Computed values

Within r2SCAN+rVV10, a neutral Bi vacancy (site 2 of 2) in Ca3BiO6 (R-3) (40-atom cell) is found to have a near-Fermi-level density of states (DOS, window half-width ≈ 0.4 eV) of 0.186 states/eV per atom. YFe4Ni8 (C2/m) was studied in DFT-HSE06, where its near-Fermi-level density of states (DOS, window half-width ≈ 0.4 eV) equals 0.222 states/eV per atom, its spin polarization P close to the Fermi level equals 8.27 % and its largest local spin magnetic moment μ_spin equals 3.320 μ_B. Within mBEEF, PtCoO2 (R-3m) is found to have a near-Fermi-level density of states (DOS, window half-width ≈ 0.4 eV) of 0.187 states/eV per atom. Au(Mg) (10-fold site) in Al₄BaMg₈ (No. 139) (1 of 32 replaced) was studied in MS-PBEl, where its near-Fermi-level density of states (DOS, window half-width ≈ 0.4 eV) equals 0.375 states/eV per atom. Within DFT-HSE06, Na(Hf) (8-fold site) in Hf₅Si₃ (No. 162) (1 of 30 replaced) is found to have a near-Fermi-level density of states (DOS, window half-width ≈ 0.4 eV) of 0.383 states/eV per atom. Zn(In) in Cd₃In (No. 123) (12.5% Zn-doped, under +0.8% (001) epitaxial strain) was studied in DFT-PBEsol (remark: doubtful), where its near-Fermi-level density of states (DOS, window half-width ≈ 0.4 eV) equals 0.352 states/eV per atom. Sc2IrInO8 (Cmmm) was studied in DFT (LDA), where its near-Fermi-level density of states (DOS, window half-width ≈ 0.4 eV) equals 0.434 states/eV per atom. Sb(Al) in AlCTa₂ MAX phase (1 of 8 replaced) was studied in DFT-PBEsol, where its near-Fermi-level density of states (DOS, window half-width ≈ 0.4 eV) equals 0.366 states/eV per atom. W(Al) (site 3 of 3) in Al₅Mo (No. 182) (1 of 30 replaced) was studied in DFT-HSE06, where its near-Fermi-level density of states (DOS, window half-width ≈ 0.4 eV) equals 0.221 states/eV per atom. MgRuRhSi (F-43m) was studied in HISS, where its near-Fermi-level density of states (DOS, window half-width ≈ 0.4 eV) equals 0.198 states/eV per atom. Nb2RhCo (P4/mmm) was studied in vdW-DF3-opt1, where its near-Fermi-level density of states (DOS, window half-width ≈ 0.4 eV) equals 1.022 states/eV per atom. Within DFT-r2SCAN, Ca₂InZn₂ (No. 127) is found to have a near-Fermi-level density of states (DOS, window half-width ≈ 0.4 eV) of 0.546 states/eV per atom. Cl(Br) in Br₂Ca₃Cu₂O₄ (No. 139) (with 10% chlorine) was studied in HSE06+D3(BJ), where its near-Fermi-level density of states (DOS, window half-width ≈ 0.4 eV) equals 0.108 states/eV per atom. AgNiRu₂ (No. 65) was studied in SG4, where its near-Fermi-level density of states (DOS, window half-width ≈ 0.4 eV) equals 1.446 states/eV per atom. Cl(S) (site 2 of 5) in Nb₂S₅Se₃W₂ (No. 6) (1 of 10 replaced) was studied in rVV10, where its near-Fermi-level density of states (DOS, window half-width ≈ 0.4 eV) equals 0.463 states/eV per atom. Within r2SCAN+rVV10, neutral V(Ca) (14-fold site) in Ca₂GeIr₂Si (No. 99) (24-atom supercell) is found to have a near-Fermi-level density of states (DOS, window half-width ≈ 0.4 eV) of 0.425 states/eV per atom.